DFT results

Pd4GeAs (Pnma)
functional: DFT (r2SCAN)
bulk modulus: 155 GPa

mcbirneyite (Cu3V2O8)
functional: hybrid DFT (HSE06)
calculated least direct gap: 3.32 eV

BaCu3Sn4O12 (Im-3)
functional: r2SCAN+U
shear modulus: 97 GPa
Young's modulus: 251 GPa

MgS2O7 (P-1)
functional: G₀W₀@r2SCAN
calculated excess of the least direct gap over the band gap by G0W0, before the exciton: 0.00 eV

Ca2Ni2Cu (Immm)
functional: DFT (r2SCAN)
calculated band gap: 0.00 eV

LuWO4 (P2/c)
functional: r2SCAN+U
bulk modulus: 177 GPa

η-Hf3N2 (R-3m), face: (1 2 14)
functional: DFT (r2SCAN)
mean surface energy of the equilibrium shape: 1.88 J/m²
share of the equilibrium shape on its main form of face: 88.7 %
flatness of the equilibrium shape: 1
elongation of the equilibrium shape: 1.12
sphericity of the equilibrium shape: 0.84
formation energy of a 5 nm particle: -1.376 eV per atom

Cu3SbTe3 (R-3)
functional: hybrid DFT (HSE06)
calculated least direct gap: 1.15 eV

Bi6WO12 (R-3)
functional: r2SCAN+rVV10
volume: 15.2 Å³/atom

GaAlAsP (R3m)
functional: hybrid DFT (HSE06)
calculated band gap: 2.07 eV

orthorhombic SnWO4
functional: r2SCAN+rVV10
shear modulus: 40 GPa
Young's modulus: 105 GPa

Na2Sn(SO4)2 (R-3m)
functional: DFT (r2SCAN)
formation energy: -1.71 eV/atom